Crystal  System  Method  Remark  Bader charge of Hf (with the core hole, counting its charge) [e]
OH-terminated amorphous HfO2 (6.7 OH nm⁻²)  surface Hf atom (bonded to 6 O, and to N of the adsorbate; 2.9 Å below the adsorbate-free surface's top heavy atom) beside intact adsorbed Mo(NMe2)4, 0.84 nm⁻² coverage  r²SCAN on r²SCAN+rVV10 geometries  one small patch, and a learned potential made the glass; a lower magnetic state wasn't used; at best metastable, as a reacted form is lower; less sure, as electrons probably drifted into a level that the hole pulls down  2.69